Simulation summary

TlCu2MnS4 (thallium copper manganese sulfide) (space group I-42m, tetragonal) by r²SCAN => mean Bader atomic volume of thallium 23.3 Å³, mean Bader atomic volume of copper 13.6 Å³, mean Bader atomic volume of manganese 13.3 Å³, mean Bader atomic volume of sulfur 25.0 Å³
C7H6NNaO3S2 (space group P2_12_12_1, orthorhombic) by r²SCAN+rVV10 => mean Bader atomic volume of sodium 8.4 Å³, mean Bader atomic volume of carbon 10.9 Å³, mean Bader atomic volume of oxygen 17.7 Å³, mean Bader atomic volume of nitrogen 16.3 Å³, mean Bader atomic volume of hydrogen 5.2 Å³, mean Bader atomic volume of sulfur 18.7 Å³
C12H14N2O3S (space group P-1, triclinic) by r²SCAN+rVV10 => mean Bader atomic volume of carbon 9.7 Å³, mean Bader atomic volume of hydrogen 6.2 Å³, mean Bader atomic volume of oxygen 16.6 Å³, mean Bader atomic volume of nitrogen 14.9 Å³, mean Bader atomic volume of sulfur 4.2 Å³
Y4S3 (yttrium sulfide) (space group R-3m, rhombohedral) by r²SCAN+rVV10 => mean Bader atomic volume of yttrium 20.2 Å³, mean Bader atomic volume of sulfur 26.8 Å³
La3Fe7B2 (space group R-3m) by r²SCAN => mean Bader atomic volume of lanthanum 20.5 Å³, mean Bader atomic volume of iron 14.6 Å³, mean Bader atomic volume of boron 10.7 Å³
HoB12 (holmium boride) (space group Fm-3m, cubic) by r²SCAN => mean Bader atomic volume of holmium 12.9 Å³, mean Bader atomic volume of boron 7.6 Å³
intermetallic Ca4Rh9Ga5 (space group R-3m, rhombohedral) by r²SCAN => mean Bader atomic volume of calcium 13.4 Å³, mean Bader atomic volume of rhodium 20.9 Å³, mean Bader atomic volume of gallium 13.8 Å³
intermetallic Ni2Zn (space group Pnma, orthorhombic) by r²SCAN => mean Bader atomic volume of nickel 11.4 Å³, mean Bader atomic volume of zinc 10.8 Å³
MnVAsO6 (space group P-31c, trigonal) by r²SCAN+U => mean Bader atomic volume of manganese 10.0 Å³, mean Bader atomic volume of vanadium 6.2 Å³, mean Bader atomic volume of arsenic 5.7 Å³, mean Bader atomic volume of oxygen 12.1 Å³
B2SO6 (space group Ibam, orthorhombic) by r²SCAN => mean Bader atomic volume of boron 1.2 Å³, mean Bader atomic volume of sulfur 3.2 Å³, mean Bader atomic volume of oxygen 13.5 Å³
Pb2LaSbO6 (space group R-3) by r²SCAN => mean Bader atomic volume of lead 22.3 Å³, mean Bader atomic volume of lanthanum 18.4 Å³, mean Bader atomic volume of antimony 9.0 Å³, mean Bader atomic volume of oxygen 14.1 Å³
Co3NiAs4 (cobalt nickel arsenide) (space group Pm, monoclinic) by r²SCAN => mean Bader atomic volume of cobalt 10.6 Å³, mean Bader atomic volume of nickel 10.8 Å³, mean Bader atomic volume of arsenic 16.4 Å³
intermetallic Fe4Pd15Zn (space group P4/mmm, tetragonal) by r²SCAN => mean Bader atomic volume of iron 10.8 Å³, mean Bader atomic volume of palladium 15.6 Å³, mean Bader atomic volume of zinc 11.3 Å³
intermetallic Mg4Ag3Au2 (space group C2/m, monoclinic) by r²SCAN => mean Bader atomic volume of magnesium 6.1 Å³, mean Bader atomic volume of silver 24.2 Å³, mean Bader atomic volume of gold 31.4 Å³
Sr2GeSe4 (space group P2_1/m, monoclinic) by r²SCAN+rVV10 => mean Bader atomic volume of strontium 19.8 Å³, mean Bader atomic volume of germanium 14.6 Å³, mean Bader atomic volume of selenium 35.6 Å³
La5Si3 (lanthanum silicide) (space group P6_3/mcm, hexagonal) by r²SCAN => mean Bader atomic volume of lanthanum 27.0 Å³, mean Bader atomic volume of silicon 35.0 Å³